Simulation summary

| Crystal | Symmetry | System | Functional | Remark | Result |
|---|---|---|---|---|---|
| AlIn3Ga2Te6 | Cm | - | r2SCAN | - | calculated band gap 0.0 eV |
| MgHgGePbP4 | I-4 | - | PBE0 | - | V/N 24 Å3/atom |
| GaZn2AgO4 | I-42m | - | HISS | - | calculated Eg (direct) 2.786 eV |
| Sn2InMg7 | I4/mmm | - | PBEsol | - | min. optical phonon freq. at Γ (imag. as negative) 48.44 cm-1 |
| 3R-silver indium oxide | - | cadmium substitutional on indium, sublattice concentration 1/7 | PBEsol | doubtful: the moment doesn't fit the electron count, so bands are partly filled on this k-mesh | net spin magnetization integrated over the cell 0.805 Bohr magnetons; largest single-site spin moment (m_max) 0.057 Bohr magnetons |
| RuK2F6 | P-3m1 | neutral vacancy on the potassium sublattice, 27-site supercell | HSE06 | - | net spin magnetization integrated over the cell 7 Bohr magnetons; largest single-site spin moment (m_max) 1.543 Bohr magnetons |
| AlInMg3O6 | R3m | neutral vacancy on the oxygen sublattice (site 6 of 6), 33-atom host supercell, chemical potentials taken from the elemental phases | TPSS | doubtful: it includes the strain energy of another functional's geometry | formation enthalpy 4.7 eV |
| LuYO3 | R-3 | (0001) surface plane, 9.9 Å thick layer | HSE06 | - | calculated Eg (direct) 3.740 eV |